Calculated properties

With r²SCAN, we obtain for the 105 O atoms in amorphous indium gallium zinc oxide with an atomic ratio of In:Ga:Zn = 10:1:1 (pristine structure from quench run 5) (remark: such values missed their lab check; a learned potential made the glass) an avg. ¹⁷O QCC magnitude (C_Q, all sites) of 3.32 MHz, an average absolute ¹⁷O NQCC (C_Q) across the 40 sites bonded to 3 metal cations of 4.49 MHz and an average absolute ¹⁷O NQCC (C_Q) across the 64 sites bonded to 4 metal cations of 2.60 MHz.
Calculations on the 78 O atoms in non-crystalline In-Zn oxide of metal composition In:Zn = 1:5 (pristine structure from quench run 3) with r²SCAN (remark: such values missed their lab check; a learned potential made the glass) yield an avg. ¹⁷O QCC magnitude (C_Q, all sites) of 2.39 MHz, an average absolute ¹⁷O NQCC (C_Q) across the 4 sites bonded to 3 metal cations of 4.39 MHz, an average absolute ¹⁷O NQCC (C_Q) across the 71 sites bonded to 4 metal cations of 2.27 MHz and an average absolute ¹⁷O NQCC (C_Q) across the 3 sites bonded to 5 metal cations of 2.54 MHz.
Calculations on amorphous In-Ga oxide (In:Ga = 3:1) (defect-free) with LAK on r2SCAN geometries (remark: such values missed their lab check; a learned potential made the glass) yield a mean absolute ¹⁷O quadrupolar coupling constant C_Q averaged over 8 quenched samples of 3.23 MHz, a site-averaged absolute NQCC (C_Q) of O-17, minimum among 8 quenched structures of 2.94 MHz, a mean ¹⁷O QCC magnitude (C_Q, highest of 8 quenched configurations) of 3.43 MHz, a 1σ quench-to-quench scatter of the mean absolute C_Q of ¹⁷O (8 quenched samples) of 0.16 MHz, a gallium-71 mean absolute C_Q (average of 8 quenched samples) of 16.3 MHz and a gallium-71 mean absolute C_Q (min of 8 quenched samples) of 14.6 MHz.